DFT results

amorphous SiO2 with 4.1 OH per 100 Å² of surface, reaction O-H* + MoOF4 → O-MoOF3* + HF at a full inhibitor layer of bis(dimethylamino)dimethylsilane (bound by SiMe2(NMe2)2 + H* → SiC4H12N* + C2H7N; 2.1 per nm²), lateral cell area 1.45 nm², under 10 Pa of gas; transition-state theory on rev-vdW-DF2//r2SCAN+rVV10 (remark: not checked against measurements; one patch of a glass that a learned potential made; the slab has a lower form; with estimated vibrations); Arrhenius activation energy of the reaction from the adsorbed state at 400 °C 1.31 eV; base-10 logarithm of the unimolecular rate constant from the adsorbed state in s⁻¹ at 400 °C 3.4; lg(k_rev/s⁻¹), T = 400 °C 11.3; log10 of the reactive sticking probability at 400 °C -8.0